Crystal & Space group & System & Theory & Remark & Surface energy [J/m²] \\
\hline
La2NiIr3 & R-3m & (0001) surface, no spin & DFT (r2SCAN) & - & 1.58 \\
cubic ScCaO2(100) surface & Fd-3m & - & DFT (r2SCAN) & - & 0.85 \\
NaLiCa4Sb2O2 & P4/mmm & (100) surface & r2SCAN+rVV10 & may be polar & 1.08 \\
chalcopyrite NaPN2(100) surface & I-42d & - & DFT (r2SCAN) & - & 1.76 \\
hexagonal Mg6Sr3Si5(11-23) surface & P63/m & - & DFT (r2SCAN) & - & 0.85 \\
tetragonal RuFeTiSi(100) surface & P4/nmm & NM calculation & DFT (r2SCAN) & - & 2.75 \\
tetragonal Pb2TlBr5(101) surface & I4/mcm & - & r2SCAN+rVV10 & - & 0.28 \\
PbSn3O8 & P2/m & (201) surface & r2SCAN+rVV10 & - & 1.40 \\
Y2HfN3 & C2/m & (10-1) surface & DFT (r2SCAN) & - & 1.31 \\
cubic SbI4(211) surface & P-43m & - & r2SCAN+rVV10 & perhaps lowered by a distortion & 0.10 \\
PON & Ima2 & (110) surface & DFT (r2SCAN) & - & 1.03 \\
rhombohedral FeMn3Si4(2-1-13) surface & R3 & - & DFT (r2SCAN) & - & 2.02 \\
orthorhombic CdSbAs(110) surface & Pna21 & - & DFT (r2SCAN) & - & 0.35 \\
orthorhombic Al6Zn2Sc3Ge(113) surface & Pmmm & - & DFT-PBEsol & - & 1.39 \\
Li6Pd5As & C2/m & (30-1) surface & DFT (r2SCAN) & - & 1.02 \\
trigonal Sn3Te2Se(01-12) surface & P3m1 & - & r2SCAN+rVV10 & may be polar & 0.41 \\
rhombohedral ZrY3O6(21-34) surface & R-3 & - & r2SCAN+rVV10 & - & 1.26 \\
Sc2TaB6 & P6/mmm & (21-31) surface & DFT (r2SCAN) & - & 3.11 \\
monoclinic Ga2SrO4(010) surface & P21/m & - & DFT (r2SCAN) & - & 0.77 \\
rhombohedral NiSrO3(10-11) surface & R32 & NM calculation & r2SCAN+U+rVV10 & - & 1.13 \\
orthorhombic PtPdOs2Zr2Hf2Sb4(010) surface & Pmm2 & - & DFT (r2SCAN) & - & 1.74 \\
hexagonal GaBiY2O5(10-11) surface & P-6m2 & - & DFT (r2SCAN) & - & 0.90 \\
orthorhombic InSI(001) surface & Pbca & - & DFT (r2SCAN) & - & 0.03 \\
BSe & R3m & (11-20) surface & r2SCAN+rVV10 & - & 1.22 \\
tetragonal BeHgTe2(103) surface & I-42d & - & r2SCAN+rVV10 & - & 0.51 \\
monoclinic PdRb6Ge4Cl24(001) surface & C2/m & another cut of the same face & DFT (r2SCAN) & - & 0.03 \\
monoclinic CuLa3O6(110) surface & P2/m & - & r2SCAN+U & - & 0.80 \\
cubic Ti4Hg3SrO12(111) surface & Im-3 & - & DFT (r2SCAN) & - & 1.16 \\
TiRh2Pt5BeSi & I4mm & (114) surface & DFT (r2SCAN) & - & 2.11 \\
cubic Ni2Gd2O7(110) surface & Fd-3m & - & DFT (r2SCAN) & - & 1.36 \\
monoclinic Sc2Zr2GeO12B2(112) surface & C2 & - & DFT (r2SCAN) & - & 1.30 \\
cubic Hg4MgEr3(211) surface & Im-3m & - & DFT (LDA) & - & 1.22 \\